Computed values

monoclinic Gd1 Li1 Mg1 N2 (P2/m); r²SCAN; bulk modulus B0: 126 GPa
monoclinic Cu2 O11 V4 (C2/m); r2SCAN+U; mean atomic volume: 11.7 A^3/atom
tetragonal K3 O8 Ta1 (I-42m); r2SCAN+rVV10; bulk modulus B0: 43 GPa
Ti6VZn3Ga6Al12 (R-3); r²SCAN; crystal density: 5.01 g/cm^3; energy above the lowest-energy combination of other phases: 46 meV/atom; cohesive energy: 3.85 eV per atom; DOS at the Fermi level: 0.45 per eV per atom
La6ZnSnN2 (Fm-3m); r²SCAN; mean atomic volume: 26.5 A^3/atom
orthorhombic B3 Be1 La1 Re1 (211) (Pbam); r²SCAN; surface energy: 1.86 J/m2
monoclinic Mn2 Na2 O7 Si2 (P21/c); r2SCAN+U; E_form: -2.58 eV per atom
cubic Au1 Cu4 Sc1 (F-43m), He_i center; r²SCAN; net spin moment change of the simulation cell after inserting one helium atom: 0.00 μ_B
monoclinic Hg7 Mg7 S8 Se8 Tc1 Zn1 (Pm); r2SCAN+rVV10; mean atomic volume: 25.3 A^3/atom
tetragonal Ag1 Cu1 Si1 Te4 Zn1 (I-4), H_i center; the study of a defect (r2SCAN, against HSE06's band edges); ΔEf of the defect at midgap under optimal growth conditions for its formation: 1.61 eV
orthorhombic Ba2 Ge2 Pt1 Si1 (111) (Pmm2); RPBE; RPBE Ead(CO): -1.09 eV
orthorhombic Hf3 N4 (Pnma), V_N^× center; r²SCAN; total magnetic moment difference (cell with one vacancy minus perfect cell): 0.00 μ_B